crystal & space group & case & method & heat of formation [eV/atom] \\
\hline
YPd$_3$B$_2$ & P6/mmm & - & PBE & -0.39 \\
HfTi$_2$Nb$_6$P & Cmcm & - & r2SCAN & -0.34 \\
EuCu$_2$Ge$_2$ & I4/mmm & - & r2SCAN & -0.48 \\
LuPaIr$_2$ & P2$_1$/c & - & PBEsol & -0.86 \\
NiMn12Cl20F6 & P-3 & - & r²SCAN+U & -1.86 \\
YbHfRe4 & P-3m1 & - & r2SCAN & -0.28 \\
stannite Cu$_2$ZnSiTe$_4$ & I$\bar{4}$2m & - & r²SCAN+rVV10 & -0.21 \\
K$_2$CoO$_3$ & Cmcm & - & r2SCAN & -1.47 \\
Tl$_2$HgO$_2$ & C2/m & - & r²SCAN+rVV10 & -0.60 \\
MnVO$_4$ & P2$_1$/c & - & r²SCAN+U & -2.17 \\
Pb$_2$Fe(CN)$_6$ & P$\bar{3}$ & - & r²SCAN+rVV10 & 0.17 \\
Be3H4F2 & C2 & - & HSE06 & -1.14 \\
CaNp2B6 & P6/mmm & - & r2SCAN & -0.35 \\
LuB$_3$O$_6$ & R3 & - & r2SCAN & -2.84 \\
ScHBr & R$\bar{3}$m & - & r²SCAN+rVV10 & -1.34 \\
RbAgFeF$_6$ & Pmmm & - & r²SCAN+U & -2.30 \\
FeTe & P4$_2$/mmc & - & r2SCAN & 0.34 \\
KLaCu2Sb2 & C2/m & - & r2SCAN & -0.67 \\
SmZn$_5$ & F$\bar{4}$3m & - & r²SCAN+rVV10 & -0.14 \\
CsGeCl3 & Cmc21 & - & HSEsol & -1.40 \\
SrYAgSe$_3$ & Cmcm & - & HSEsol & -1.74 \\
Na$_2$DyInSe$_4$ & R$\bar{3}$m & - & r²SCAN+rVV10 & -1.50 \\
Pt$_2$Te$_3$ & R$\bar{3}$c & no spin & optB86b-vdW & -0.25 \\
Ba$_3$Sn$_3$O$_8$(OH)$_2$ & Pm & - & r²SCAN+rVV10 & -2.24 \\